Computed values

| compound | system | functional | remark | thermochemical threshold energy at 0 K [eV] |
|---|---|---|---|---|
| the gas-phase dissociative ionization e⁻ + IrCl2Br → IrCl2⁺ + Br + 2 e⁻ | - | PBE0-D3(BJ)//ωB97X-D3(BJ) | not checked against measurements | 11.90 |
| dissociative electron attachment to gas-phase Nb(OH) giving Nb⁻ + OH | - | CCSD(T)//ωB97X-D3(BJ) | not checked against measurements; an atom's spin-orbit lowering may be too small | 3.93 |
| gas-phase dissociative ionization e⁻ + Rh(hfac)(CO)2 → Rh(CO)2⁺ + hfac + 2 e⁻ | hfac: hexafluoroacetylacetonato | PBE0-D3(BJ)//ωB97X-D3(BJ) | not checked against measurements; a ground state's spin is unsure | 12.19 |
| the gas-phase dissociative ionization e⁻ + CClBr2I → CBr2I⁺ + Cl + 2 e⁻ | - | CCSD(T)//ωB97X-D3(BJ) | - | 10.54 |
| reaction IF2(g) + e⁻ → IF⁻(g) + F(g) | - | B2GP-PLYP-D3(BJ)//ωB97X-D3(BJ) | not checked against measurements | -0.08 |
| gas-phase ion-pair formation e⁻ + nPrNH2 → nPr⁺ (rearranged) + NH2⁻ + e⁻ | parent molecule: propylamine | PBE0-D3(BJ)//ωB97X-D3(BJ) | not checked against measurements | 10.16 |
| the gas-phase dissociative ionization e⁻ + SeO3 → SeO2 + O⁺ + 2 e⁻ | - | PBE0-D3(BJ)//ωB97X-D3(BJ) | not checked against measurements | 15.88 |
| gas-phase reaction e + RuO2H → RuO2 + H⁺ + 2e | - | CCSD(T)//ωB97X-D3(BJ) | not checked against measurements; some of this molecule's thresholds have a large triples correction | 16.26 |
| the gas-phase dissociative electron attachment e⁻ + PtCl3 → PtCl2⁻ + Cl | - | CCSD(T)//ωB97X-D3(BJ) | not checked against measurements | -1.79 |
| reaction HfH3(SH)(g) + e⁻ → HfH3⁺(g) + SH⁻(g) + e⁻ | - | PBE0-D3(BJ)//ωB97X-D3(BJ) | not checked against measurements | 9.44 |
| GeH3⁻ + GaCl2 fragmentation channel in DEA to gaseous Ga(GeH3)Cl2 | - | r²SCAN-D4//ωB97X-D3(BJ) | not checked against measurements | 1.13 |
| gas-phase ion-pair formation e⁻ + SiCl2(NCMe) → SiCl2⁻ + MeCN⁺ + e⁻ | NCMe: acetonitrile | CCSD(T)//ωB97X-D3(BJ) | not checked against measurements | 11.37 |
| the gas-phase dissociative ionization e⁻ + LuF → Lu + F⁺ + 2 e⁻ | - | B2GP-PLYP-D3(BJ)//ωB97X-D3(BJ) | not checked against measurements; includes a large, rough spin-orbit shift; an atom's spin-orbit lowering may be too small | 24.79 |
| gas-phase dissociative electron attachment e⁻ + AsHEt → AsH⁻ + C2H5 | - | B2GP-PLYP-D3(BJ)//ωB97X-D3(BJ) | not checked against measurements | 1.37 |
| the gas-phase ion-pair formation e⁻ + CoCl2Br → CoClBr⁺ + Cl⁻ + e⁻ | - | PBE0-D3(BJ)//ωB97X-D3(BJ) | not checked against measurements | 8.62 |
| gas-phase dissociative electron attachment e⁻ + GaH2(OSiMe3) → GaH2 + OSiMe3⁻ | - | ωB97M-V//ωB97X-D3(BJ) | not checked against measurements | 1.83 |
| the gas-phase dissociative electron attachment e⁻ + SH(NMe2) → SH⁻ + NMe2 | - | ωB97M-V//ωB97X-D3(BJ) | not checked against measurements | 0.27 |
| gas-phase dissociative electron attachment e⁻ + BF3(PMe3) → BF2(PMe3) + F⁻ | - | ωB97M-V//ωB97X-D3(BJ) | not checked against measurements | 3.65 |
| reaction ZrOCl(g) + e⁻ → ZrCl⁻(g) + O(g) | - | CCSD(T)//ωB97X-D3(BJ) | not checked against measurements; some of this molecule's thresholds have a large triples correction | 6.79 |
| the gas-phase dissociative ionization e⁻ + SnH2(SiH3) → SnH2 + SiH3⁺ + 2 e⁻ | - | r²SCAN-D4//ωB97X-D3(BJ) | not checked against measurements | 10.12 |
| gas-phase ion-pair formation e⁻ + AlMe2(NH3) → AlMe2⁻ + NH3⁺ + e⁻ | - | CCSD(T)//ωB97X-D3(BJ) | not checked against measurements | 10.02 |
| gas-phase reaction e + CF3OCHF2 → CHF2OCF2 + F⁺ + 2e | parent molecule: difluoromethyl trifluoromethyl ether | ωB97M-V//ωB97X-D3(BJ) | - | 22.92 |
| the gas-phase dissociative ionization e⁻ + GeF4(NHMe2) → GeF3(NHMe2) + F⁺ + 2 e⁻ | - | B2GP-PLYP-D3(BJ)//ωB97X-D3(BJ) | not checked against measurements | 22.71 |
| gas-phase dissociative electron attachment e⁻ + TaEtCl2 → TaEtCl⁻ + Cl | - | PBE0-D3(BJ)//ωB97X-D3(BJ) | not checked against measurements; a ground state's spin is unsure | 4.13 |
| gas-phase ion-pair formation e⁻ + TiCl4(NCMe) → TiCl3(NCMe)⁺ + Cl⁻ + e⁻ | NCMe: acetonitrile | PBE0-D3(BJ)//ωB97X-D3(BJ) | not checked against measurements | 6.63 |
| gas-phase dissociative electron attachment e⁻ + iPrCp → C5H4⁻ (SMILES [C]1C=CC=C1) + iPr | parent molecule: isopropylcyclopentadienyl radical | ωB97M-V//ωB97X-D3(BJ) | not checked against measurements | 2.65 |
| F-atom loss on electron ionization of gaseous MoOF3 (products: MoOF2⁺ + F + 2 e⁻) | - | B2GP-PLYP-D3(BJ)//ωB97X-D3(BJ) | not checked against measurements | 14.09 |
| gas-phase dissociative ionization e⁻ + SnH2(NCMe) → SnH(NCMe) + H⁺ + 2 e⁻ | NCMe: acetonitrile | CCSD(T)//ωB97X-D3(BJ) | not checked against measurements | 16.31 |
| gas-phase dissociative ionization e⁻ + SiMe2(OMe)2 → SiMe2(OMe) + OCH3⁺ (rearranged) + 2 e⁻ | - | r²SCAN-D4//ωB97X-D3(BJ) | not checked against measurements | 12.29 |
| reaction BCl2(NSi2H6)(g) + e⁻ → BCl2⁺(g) + NSi2H6⁻(g) + e⁻ | - | PBE0-D3(BJ)//ωB97X-D3(BJ) | not checked against measurements | 10.25 |
| gas-phase dissociative electron attachment e⁻ + SiCl2(NHMe2) → SiCl2⁻ + HNMe2 | - | ωB97M-V//ωB97X-D3(BJ) | not checked against measurements | 0.09 |
| the gas-phase dissociative electron attachment e⁻ + Ir(SiH3)(CO)2 → Ir(CO)2 + SiH3⁻ | - | CCSD(T)//ωB97X-D3(BJ) | not checked against measurements; includes a large, rough spin-orbit shift | 1.54 |